Calculations on a neutral Al vacancy (site 4 of 4) in kyanite (Al$_2$SiO$_5$) (32-atom cell, from the pure elements) with r²SCAN yield an E$_{form}$ of 13.04 eV.
Calculations on the neutral O interstitial in HfZrTi$_4$N$_6$ in P$\bar{1}$, no. 2 (24-atom cell, from the pure elements) with r²SCAN+D3(BJ)-ATM (remark: doubtful: it includes the strain energy of another functional's geometry) yield an E$_{form}$ of 1.00 eV.
Calculations on the neutral As self-interstitial in CdAs$_2$ (cadmium diarsenide) in I4$_1$22, no. 98 (24-atom cell, As-rich) with rev-vdW-DF2 (remark: doubtful: it includes the strain energy of another functional's geometry) yield an E$_{form}$ of 1.55 eV.
Calculations on a neutral H vacancy in cubic lutetium dihydride (24-atom cell, Lu-rich) with PET-MAD-S 1.6 (machine-learned potential) yield an E$_{form}$ of 0.01 eV.
With PET-OMAD-S (machine-learned potential), we obtain for a neutral Zn-on-Pd antisite in PdZn in R-3m (32-atom cell, Pd-rich) an E$_{form}$ of 1.43 eV.
Calculations on a neutral Se vacancy in Cd4S3Se in P3m1 (32-atom cell, from the pure elements) with PET-MAD-S 1.6 (machine-learned potential) yield an E$_{form}$ of 2.98 eV.
Calculations on a neutral O vacancy (site 8 of 8) in HfTi$_2$VO$_8$ in Pm, no. 6 (24-atom cell, from the pure elements) with SCAN (remark: doubtful: it includes the strain energy of another functional's geometry) yield an E$_{form}$ of 6.29 eV.
Calculations on a neutral Si vacancy (site 1 of 6) in ZrTi3Si8 in Cm (24-atom cell, from the pure elements) with WC (remark: doubtful: it includes the strain energy of another functional's geometry) yield an E$_{form}$ of 1.37 eV.
Calculations on a neutral In vacancy in CuIn$_2$O$_4$ in I4$_1$/amd, no. 141 (28-atom cell, from the pure elements) with PBEsol yield an E$_{form}$ of 6.06 eV.
With WC, we obtain for a neutral O vacancy (site 1 of 4) in YScSi$_2$O$_7$ in C2, no. 5 (33-atom cell, from the pure elements) (remark: doubtful: it includes the strain energy of another functional's geometry) an E$_{form}$ of 6.10 eV.
With PBE, we obtain for a neutral Si vacancy (site 2 of 2) in Si$_2$GeN$_4$ in P2$_1$/m, no. 11 (28-atom cell, from the pure elements) an E$_{form}$ of 11.27 eV.
With PET-OMat-S (machine-learned potential), we obtain for the neutral N self-interstitial in In$_2$AlGaN$_4$ in Pm, no. 6 (32-atom cell, from the pure elements) an E$_{form}$ of 2.99 eV.